PBE+D3(BJ) predicts that beta-TeO2 in Pbca (remark: doubtful) has a hole effective mass m_h* harmonically averaged over directions of 0.919 m₀.
SevenNet-0+D3(BJ) (machine-learned potential) predicts that Bi_Te in In4TeSe2S in P3m1, #156 (1/4 substitution) has a substitutional energy of 1.05 eV.
PET-OMAD-S (machine-learned potential) gives the 1T-rhodium ditelluride(10-10) surface in P-3m1, #164 (film 16.9 angstroms in thickness) a surface energy of 0.80 J/m².
DFT (r2SCAN) gives P_C (3-fold site) in SnSi2CGe2 in P1, #1 (1/6 substitution) a substitutional energy of -2.48 eV.
PBE+D3(BJ) predicts that Se_S in demicheleite-(I) (bismuth thioiodide) in Pnma, #62 (1/8 substitution) has a lattice parameter a of 8.481 Å, a lattice parameter b of 4.165 Å, a lattice parameter c of 10.22 Å, a ⟨d_NN⟩ (dopant site, 3-fold coordination) of 2.814 Å and a volumetric strain based on volume per atom of 0.963 %.
DFT (PBEsol) gives RhPtNiAl3 in C2, #5 a density of states N(E) averaged over approximately E_F ± 0.4 eV of 0.448 states/eV per atom.
DFT (PBE) predicts that the HgAs2O6(11-20) surface in P-31m, #162 (film 7.4 angstroms in thickness) has a VBM depth below vacuum of 7.14 eV.
DFT (PBEsol) predicts that Cd8TeSe7 in P3m1 has a m_e* of 0.06 m₀.
optB88-vdW predicts that B_C (site 3 of 3) in ZrTa5C6 in P-3m1, #164 (B doping level: 16.7%) has a density of states N(E) averaged over approximately E_F ± 0.4 eV of 0.308 states/eV per atom.
MS2 predicts that a 2D slab of Sb2Se2Te has a VBM depth below vacuum of 5.51 eV.
DFT (PBE) predicts that v_Cd× (site 3 of 4) in ordered Cd0.5Zn0.5S in P3m1, #156 (48 atoms per supercell) (remark: doubtful: the moment doesn't fit the electron count, so bands are partly filled on this k-mesh) has a total spin magnetic moment of the cell of 1.554 μ_B and a highest spin magnetic moment among all atomic sites of 0.216 μ_B.
DFT (PBEsol) predicts that the vacancy-ordered double perovskite cesium chlorostannate(110) surface (film 3.7 angstroms in thickness) has a surface energy of 0.12 J/m².
hybrid DFT (HSE06) gives the CsHClF(010) surface in Ima2, #46 (film 6.9 angstroms in thickness) a VBM depth below vacuum of 7.77 eV.
DFT (r2SCAN) predicts that ScGa3Al2N6 in Cm, #8 has an average distance between Ga and its 4 nearest neighbours of 1.960 Å.
DFT (PBE) predicts that PtCuAl4 in I422, #97 has a cell volume per atom of 15.7 Å3/atom.
DFT (PBE) predicts that the indium monobismuthide(100) surface in P4/nmm, #129 (film 14.7 angstroms in thickness) (remark: doubtful: it includes the strain energy of another functional's geometry) has a surface energy of 0.40 J/m².
DFT-LDA gives the (110) surface of Fe2CoNi in Pmmm (3.9 Å film) a work function φ of 5.27 eV.
DFT (r2SCAN) gives the Ag4WO4(110) surface in I4/mmm, #139 (film 9.9 angstroms in thickness) an average distance from each atom to its closest neighbor of 2.086 Å, a slab thickness between the outermost nuclei of 7.919 Å and a min. internuclear distance of 1.864 Å.
DFT (PBEsol) predicts that the ThRh2(10-10) surface in P63/mmc, #194 (film 12.1 angstroms in thickness) has a surface energy of 1.75 J/m².
DFT (PBE) gives the cubic caesium iodide(110) surface (film 13.2 angstroms in thickness) an average distance from each atom to its closest neighbor of 3.986 Å, a slab thickness between the outermost nuclei of 9.880 Å and a min. internuclear distance of 3.964 Å.
DFT (PBEsol) gives α-tungsten silicide a density of states N(E) averaged over approximately E_F ± 0.4 eV of 0.122 states/eV per atom.
DFT (PBEsol) gives InGaAl4As6 in C222, #21 a hole effective mass m_h* harmonically averaged over directions of 0.181 m₀, a Hill shear modulus of 37.34 GPa, an E_VRH of 94.87 GPa, a highest Γ-point phonon frequency of the simulation cell of 374.1 cm^-1, a ΔH_mix relative to GaAl2As3 (I-4m2) and InAl2As3 (I-4m2) of 0.523 meV/atom and a Poisson's ratio (Voigt–Reuss–Hill average) of 0.270.
MACE-MPA-0 (machine-learned potential) gives Cd_In (site 1 of 4) in ordered InSe0.75S0.25 in P3m1, #156 (1/16 substitution) (remark: doubtful: it includes the strain energy of another functional's geometry) a substitutional energy of 0.61 eV.
DFT (PBE) gives Sc3InGa2N6 in C2, #5 an average distance between In and its 6 nearest neighbours of 2.305 Å and an average distance between Ga and its 6 nearest neighbours of 2.207 Å.